{"formula": "orthorhombic ZrNb3C", "sg": "Pnma", "xc": "DFT (LDA)", "shear modulus [GPa]": 85, "elastic modulus [GPa]": 222}
{"formula": "monoclinic Sc2RuGeSi", "sg": "C2/m", "xc": "r2SCAN+rVV10", "magnetic moment [Bohr magnetons per atom]": 0.00}
{"formula": "HfTa3C2", "sg": "P-3m1", "xc": "DFT-r2SCAN", "elongation of the crystal's equilibrium form": 1, "ECS flatness": 1.029, "largest {hkl} Wulff area fraction [%]": 72, "weighted surface energy of the Wulff shape [J m-2]": 2.60, "energy of formation of a 5 nm nanocrystal [eV atom⁻¹]": -0.374, "ECS sphericity": 0.88}
{"formula": "tetragonal zinc thioaluminate (ZnAl2S4)", "sg": "I-4", "xc": "r2SCAN, without spin-orbit coupling, over all directions", "conduction-band effective mass [m₀]": 0.46}